Computed values

| formula | case | functional | longest C-C bond length in the adsorbate [angstrom] | copper–oxygen bond length in the adsorbate [angstrom] | longest C–O bond in the adsorbed species [angstrom] | longest C–N bond in the adsorbed species [angstrom] | copper–nitrogen bond length in the adsorbate [angstrom] |
|---|---|---|---|---|---|---|---|
| Cu(CH3N(CH3)CH2C(CH3)O)(dmap) adsorbed on Al/Cu-terminated η2-CuAl(001) (axes b < c < a) | dmap: 1-dimethylamino-2-propoxide | rev-vdW-DF2 | 1.55 | 2.21 | 1.45 | 1.50 | 2.17 |